Computed values

At the r2SCAN level, KLiTlGaF6 in #216 shows a formation energy of -2.86 eV/atom.